Calculations on NiH(tmeda)Cl adsorbed on Al-terminated NiAl(100) (tmeda: tetramethylethylenediamine) with rev-vdW-DF2 yield a maximum C-N bond length within the adsorbate of 1.50 Å, a C-C bond length of the adsorbed species of 1.53 Å, an internal Ni-Cl bond length of the adsorbate of 2.51 Å and an internal Ni-H bond length of the adsorbate of 1.69 Å.
Calculations on Al(iPr-amd) adsorbed on Al/Cu-terminated η2-CuAl(001) (axes b < c < a) (iPr-amd: N,N'-diisopropylacetamidinate) with rev-vdW-DF2 yield a maximum C-N bond length within the adsorbate of 1.50 Å.